DFT results

* Rh2Al3 (P-3m1): HSE06 (remark: doubtful: it includes the strain energy of another functional's geometry) formation energy -1.0 eV/atom
* SnMo2C (R3m, #160): BLYP (remark: doubtful: it includes the strain energy of another functional's geometry) formation energy 0.2 eV/atom
* Al3Ga2BN6 (R3, #146): r2SCAN formation energy -1.2 eV/atom
* GaAu2 (Fm-3m, #225): HSE06 formation energy -0.1 eV/atom
* Zr3SiAs (Cmcm, #63): PET-OMat-S (machine-learned potential) formation energy -0.8 eV/atom
* Au2GaTe3 (Cc): N12 formation energy -0.1 eV/atom
* Pb2SnMg3As3Sb3 (Cm, #8): r2SCAN formation energy -0.3 eV/atom
* Fe3Ru4Si (I4/mmm): PET-OMat-S (machine-learned potential) formation energy -0.1 eV/atom
* Ag2ErLaSi2 (P-3m1, #164): PET-OMat-S (machine-learned potential) formation energy -0.6 eV/atom
* Cu2C3S3 (P-1, #2): WC (remark: doubtful: it includes the strain energy of another functional's geometry) formation energy 0.1 eV/atom
* Cu2CdO4 (I41/a): HSE06 formation energy -0.6 eV/atom
* Cu2HPSe4 (P1): PBEsol formation energy -0.1 eV/atom
* Sc2In2Sb3F3 (C2): LDA (remark: doubtful: it includes the strain energy of another functional's geometry) formation energy -1.6 eV/atom
* Mg3Co2Y (P6/mmm, #191): MACE-MPA-0 (machine-learned potential) formation energy 0.1 eV/atom
* PdCuCoY4 (P2/m, #10): vdW-DF-cx (remark: doubtful: it includes the strain energy of another functional's geometry) formation energy -0.3 eV/atom
* In2ZnSc (P4/mmm, #123): MACE-MPA-0 (machine-learned potential) formation energy -0.3 eV/atom
* SnIn2CaO6 (R-3, #148): PBEsol formation energy -2.0 eV/atom
* AuIn2AsS2 (I-4m2): mBEEF formation energy -0.3 eV/atom
* PbZn4S3Se2 (Imm2): PBEsol formation energy -0.6 eV/atom
* La2Y4Li5Au (I4/mmm): vdW-DF2 (remark: doubtful: it includes the strain energy of another functional's geometry) formation energy -0.1 eV/atom
* HfSiC2 (Pmc21): LDA (remark: doubtful: it includes the strain energy of another functional's geometry) formation energy -0.2 eV/atom
* Ta4Mo3 (I4/mmm): PET-MAD-S 1.6 (machine-learned potential) formation energy -0.2 eV/atom
* Zn6La2Ca (P6/mmm, #191): optB88-vdW formation energy -0.4 eV/atom
* GaNiPtCu (P4/nmm, #129): LDA (remark: doubtful: it includes the strain energy of another functional's geometry) formation energy -0.3 eV/atom